Computed values

formula & space group & functional & volume [Å³ per atom] \\
\hline
CsZr$_2$Au$_3$Ga$_3$ intermetallic & P-6m2, hexagonal & r2SCAN+rVV10 & 22.8 \\